{"formula": "tin(II) oxide(010) surface", "sg": "P212121", "case": "slab thickness = 8.2 Å", "xc": "HSE06 hybrid DFT", "computed lowest direct bandgap [eV]": 2.366, "experimental value": "bulk SnO (P4/nmm): smallest direct gap = 2.27 eV"}
{"formula": "Cr2FeAl", "sg": "F-43m", "xc": "DFT (PBEsol)", "remark": "doubtful", "wavenumber of the lowest-lying optical phonon at the Brillouin zone centre (negative if imaginary) [cm⁻¹]": 183.6}
{"formula": "yttrium nickelate", "sg": "Pnma", "xc": "PET-OMat-S (machine-learned potential)", "average volume per atom [Å^3/atom]": 10.9}
{"formula": "CaF2", "sg": "Pnma", "case": "Ce substituting for Ca, 1 in 8", "xc": "DFT (PBEsol)", "lattice parameter a [Å]": 5.993, "b lattice parameter [Å]": 3.598, "length of lattice vector c [Å]": 7.047, "average bond length at the dopant site (7 nearest neighbors) [Å]": 2.462, "atomic volume change ΔΩ/Ω_0 [%]": 3.836}